Simulation summary

formula  symmetry  case  theory  remark  result
Cd2Zn3O5  R-3m, #166  -  r2SCAN  -  cell parameter a 3.129 Å; unit cell dimension c 38.85 Å
SbTaO4  Pnna, #52  point defect N(O) (2-fold site), 6.25% N  HSE06  -  cell parameter a 5.594 Å; unit cell dimension c 4.947 Å; mean dopant-site bond length (CN = 2) 2.139 Å; relative change in mean atomic volume 0.893 %
Cs2PdTe2  Immm, #71  -  r2SCAN  -  cell parameter a 4.095 Å; cell length b 8.433 Å; unit cell dimension c 11.31 Å; ρ_calc 5.336 g/cc; nearest-neighbor distance averaged over all atoms 3.145 Å; smallest interatomic separation 2.678 Å
Sr2FeAuO6  R-3  La substituting for Sr, 1 in 6  r2SCAN  not the ground state  cell parameter a 5.643 Å; unit cell dimension c 13.49 Å; mean dopant-site bond length (CN = 9) 2.627 Å; relative change in mean atomic volume 0.849 %
MgAl4O7  C2/c, #15  point defect Zn(Al) (site 2 of 2), 1 in 16  r2SCAN  -  cell parameter a 12.36 Å; cell length b 8.697 Å; unit cell dimension c 5.290 Å; mean dopant-site bond length (CN = 4) 1.907 Å; relative change in mean atomic volume 0.954 %
CaAu2GeS2Se2  C2, #5  -  r2SCAN+D3(BJ)  -  cell parameter a 10.71 Å; cell length b 7.031 Å; unit cell dimension c 6.418 Å
MoPt2  Cmcm  Pb substituting for Mo, 1 in 12  r2SCAN  -  cell parameter a 8.359 Å; cell length b 4.852 Å; unit cell dimension c 4.552 Å; mean dopant-site bond length (CN = 12) 2.857 Å; relative change in mean atomic volume 1.483 %
MoAl5  P6322, #182  point defect Zr(Mo), 1 in 8  r2SCAN  -  cell parameter a 4.895 Å; unit cell dimension c 8.893 Å; mean dopant-site bond length (CN = 12) 2.843 Å; relative change in mean atomic volume 1.606 %
Cu2ZnSiS3Te  Cc  -  PBEsol  -  cell parameter a 10.78 Å; cell length b 7.684 Å; unit cell dimension c 7.577 Å; ρ_calc 4.704 g/cc; nearest-neighbor distance averaged over all atoms 2.265 Å; conventional-cell β 90.01 deg
InAl4Te7  Pmn21, #31  -  r2SCAN  -  cell parameter a 17.33 Å; cell length b 7.074 Å; unit cell dimension c 6.927 Å
ditungsten boride (W2B)  I4/mcm, #140  point defect Zn(W), 1 in 16  r2SCAN  -  cell parameter a 5.563 Å; unit cell dimension c 4.730 Å; mean dopant-site bond length (CN = 15) 2.765 Å; relative change in mean atomic volume -0.551 %
Ti3IrRh2  P4/mmm  Nb substituting for Ti (next to 8 Rh and 4 Ti), 1 in 12  r2SCAN  -  cell parameter a 2.939 Å; unit cell dimension c 10.32 Å; mean dopant-site bond length (CN = 12) 2.839 Å; relative change in mean atomic volume 0.698 %
AgFeAsO4  I-4  -  r2SCAN  -  cell parameter a 5.741 Å; unit cell dimension c 6.087 Å; ρ_calc 5.011 g/cc; nearest-neighbor distance averaged over all atoms 1.841 Å; average distance d_avg from Fe to the 4 nearest atoms 1.982 Å
Y2AuIn8  Cmmm, #65  -  PBEsol  -  cell parameter a 6.607 Å; cell length b 6.619 Å; unit cell dimension c 11.95 Å
Ga2Al4N3P3  Cm, #8  point defect Si(Ga) (4-fold site), 1 in 4  r2SCAN  -  cell parameter a 17.98 Å; cell length b 3.530 Å; unit cell dimension c 5.664 Å; mean dopant-site bond length (CN = 2) 1.770 Å; relative change in mean atomic volume -0.544 %
Sc18Ni6PtAu11  P31m  -  r2SCAN  -  cell parameter a 8.085 Å; unit cell dimension c 11.55 Å
Zn3Ga5  R-3m, #166  point defect Cd(Zn), 1 in 12  r2SCAN  -  cell parameter a 6.268 Å; unit cell dimension c 11.97 Å; mean dopant-site bond length (CN = 6) 2.799 Å; relative change in mean atomic volume 1.795 %
Li2In2STe3  C2, #5  point defect Ge(In), 1 in 8  r2SCAN  -  cell parameter a 13.62 Å; cell length b 6.364 Å; unit cell dimension c 6.212 Å; mean dopant-site bond length (CN = 4) 2.676 Å; relative change in mean atomic volume -0.641 %
CsRb2Ag3As2  R-3m, #166  -  r2SCAN  -  cell parameter a 6.235 Å; unit cell dimension c 22.00 Å
Hf2CrIr  P4/mmm, #123  -  r2SCAN  -  cell parameter a 3.234 Å; unit cell dimension c 6.506 Å; ρ_calc 14.68 g/cc; nearest-neighbor distance averaged over all atoms 2.800 Å; average distance d_avg from Hf to the 14 nearest atoms 2.992 Å
La2YNi  Pnma, #62  -  PBEsol  -  cell parameter a 6.932 Å; cell length b 10.03 Å; unit cell dimension c 6.287 Å
Ba2Al  P-62m, #189  -  r2SCAN  -  cell parameter a 8.971 Å; unit cell dimension c 5.657 Å
CaLa5Au6  C2/m, #12  -  r2SCAN  -  cell parameter a 9.192 Å; cell length b 15.89 Å; unit cell dimension c 5.317 Å
huanzalaite (magnesium tungstate)  -  point defect Ge(W), 1 in 8  HSE06  -  cell parameter a 4.677 Å; cell length b 5.678 Å; unit cell dimension c 4.926 Å; mean dopant-site bond length (CN = 6) 1.895 Å; relative change in mean atomic volume -0.256 %
Hf5Zr3N8  P2/m, #10  -  r2SCAN  -  cell parameter a 5.574 Å; cell length b 3.206 Å; unit cell dimension c 10.65 Å; conventional-cell β 100.2 deg
KRhF6  R-3m  -  r2SCAN  -  cell parameter a 7.491 Å; unit cell dimension c 7.190 Å; ρ_calc 3.649 g/cc; nearest-neighbor distance averaged over all atoms 1.989 Å; smallest interatomic separation 1.872 Å
A15 V3Sn  Pm-3n  Rh substituting for Sn, 1 in 8  r2SCAN  -  cell parameter a 4.911 Å; mean dopant-site bond length (CN = 12) 2.678 Å; relative change in mean atomic volume -1.459 %
Y2Rh3GaGe4  P-4m2  Cd substituting for Ga, 1 in 4  r2SCAN  -  cell parameter a 4.174 Å; unit cell dimension c 10.32 Å; mean dopant-site bond length (CN = 4) 2.650 Å; relative change in mean atomic volume 0.817 %
Ca6NiSb2  P-62m, #189  point defect Sn(Sb), 1 in 12  r2SCAN  -  cell parameter a 8.302 Å; unit cell dimension c 4.474 Å; mean dopant-site bond length (CN = 9) 3.297 Å; relative change in mean atomic volume 0.167 %
magnesium silver antimonide (MgAgSb)  I-4c2, #120  point defect Ge(Sb), 1 in 8  PBEsol  -  cell parameter a 9.043 Å; unit cell dimension c 12.64 Å; mean dopant-site bond length (CN = 9) 2.846 Å; relative change in mean atomic volume -1.633 %
Hf2AlB6  -  (10-10) surface slab, about 9 Å thick ({11-20} on the underlying hexagonal axes)  PBEsol  -  cell parameter a 3.395 Å; cell length b 5.340 Å; nearest-neighbor distance averaged over all atoms 1.960 Å; height difference Δz between the highest and lowest atoms 7.807 Å
Na2ScSbTe4  P2/m, #10  point defect Sn(Sb), 1 in 4  r2SCAN  -  cell parameter a 7.546 Å; cell length b 4.307 Å; unit cell dimension c 7.881 Å; mean dopant-site bond length (CN = 6) 3.065 Å; relative change in mean atomic volume -0.189 %